A Be-for-B substitution complexed with a C-for-N substitution in h-boron nitride (P6_3/mmc) (at the measured lattice, charge +1, spin 1/2, about Cs symmetry, nucleus: B with 3 N at 1.44 to 1.46 Å, 1.46 Å from the atom with the most spin, mean of 2 alike, the higher in isotropic coupling's size of 2 such) was studied in PBEsol on HSE06 geometries, where its isotropic hyperfine parameter a for ¹¹B equals -8.15 MHz, its axial part b of the boron-11 hyperfine tensor (where A∥ = a + 2b) equals 2.46 MHz, its ¹¹B quadrupolar coupling constant C_Q equals 3.53 MHz and its net unpaired spin inside the atomic Voronoi polyhedron equals 0.005 electrons.